DFT-PBEsol gives CoAl (space group C2/m) a lattice constant a of 8.809 Å, a lattice constant b of 2.724 Å and a lattice constant c of 4.098 Å.

rev-vdW-DF2 predicts that a bromine atom occupying a selenium lattice site (site 3 of 3) in Mo3Se3Te5Ti (space group P3m1) (1 in 9) has a lattice constant a of 3.492 Å, a lattice constant c of 27.04 Å, a mean distance from the doped site to its 3 nearest neighbours of 2.652 Å and a change in volume per atom of 0.183 %.

DFT-PBEsol predicts that a sheet of SnGeSb4Se8 has a lattice constant a of 3.991 Å, a lattice constant b of 6.923 Å and a height between the outermost atoms of 10.45 Å.

DFT-PBEsol predicts that a nickel atom occupying a cobalt lattice site in fluorite-type cobalt disilicide (space group Fm-3m) (1 in 8) has a lattice constant a of 5.315 Å, a mean distance from the doped site to its 8 nearest neighbours of 2.326 Å and a change in volume per atom of 0.478 %.

DFT-PBEsol gives an iron atom occupying a titanium lattice site in cubic strontium titanate (1 in 8) a lattice constant a of 3.884 Å, a mean distance from the doped site to its 6 nearest neighbours of 1.920 Å and a change in volume per atom of -0.908 %.

DFT-PBEsol predicts that Co3Ge2 (space group P-6m2) has a lattice constant a of 3.883 Å, a lattice constant c of 4.803 Å, a density of 8.527 g/cm³, a mean distance to the nearest neighbour of 2.308 Å and a shortest distance between two atoms of 2.242 Å.

DFT-PBEsol gives a substitutional hafnium dopant (11-fold site) in ω-titanium (2.78% Hf) a lattice constant a of 4.522 Å, a lattice constant c of 2.799 Å, a mean distance from the doped site to its 11 nearest neighbours of 2.872 Å and a change in volume per atom of 0.812 %.

PBE+D3(BJ) predicts that BiSbTe3 (space group P21/m) has a lattice constant a of 7.501 Å, a lattice constant b of 4.327 Å, a lattice constant c of 10.36 Å, a density of 7.259 g/cm³, a mean distance to the nearest neighbour of 3.034 Å and a β of the conventional cell of 103.9 °.

DFT (r2SCAN) gives a tin atom occupying a titanium lattice site in hafnium titanate (HfTiO4) (space group I41md) (1 in 6) a lattice constant a of 6.688 Å, a lattice constant c of 6.210 Å, a mean distance from the doped site to its 6 nearest neighbours of 2.062 Å and a change in volume per atom of 1.287 %.

DFT-PBE gives Na2NbO6Sb (space group R3) a lattice constant a of 5.410 Å and a lattice constant c of 15.99 Å.

DFT-PBE gives a sulfur atom occupying a bromine lattice site in gold(I) bromide (AuBr) (space group Fddd) (under +2% of biaxial strain in the (110) plane, 25% S) a lattice constant a of 9.254 Å, a lattice constant b of 10.14 Å, a lattice constant c of 10.73 Å, a mean distance from the doped site to its 2 nearest neighbours of 2.245 Å and a change in volume per atom of -2.846 %.

rev-vdW-DF2 predicts that Ge2SSe (space group Pmc21) has a lattice constant a of 3.787 Å, a lattice constant b of 4.358 Å, a lattice constant c of 10.82 Å, a density of 4.768 g/cm³, a mean distance to the nearest neighbour of 2.486 Å and a mean spacing of the layers of 5.409 Å.

DFT-PBEsol gives Al2GaN3 (space group Cm) a lattice constant a of 16.28 Å, a lattice constant b of 3.135 Å and a lattice constant c of 5.061 Å.

DFT-PBEsol predicts that zinc-blende HfC (space group F-43m) has a lattice constant a of 4.995 Å, a density of 10.15 g/cm³, a mean distance to the nearest neighbour of 2.163 Å and a shortest distance between two atoms of 2.163 Å. Experimentally, HfC (rock salt, Fm-3m) has a density of 12.67 g/cm³ (theoretical density).

PBE+D3(BJ) gives AsBr2ClSb2 (space group Pmn21) a lattice constant a of 4.072 Å, a lattice constant b of 8.750 Å, a lattice constant c of 9.298 Å, a density of 5.150 g/cm³ and a mean spacing of the layers of 8.750 Å.

DFT (r2SCAN) gives a tungsten atom occupying a titanium lattice site in C3HfTi2 (space group P-3m1) (12.5% W) a lattice constant a of 3.141 Å, a lattice constant c of 7.671 Å, a mean distance from the doped site to its 6 nearest neighbours of 2.178 Å and a change in volume per atom of -0.260 %.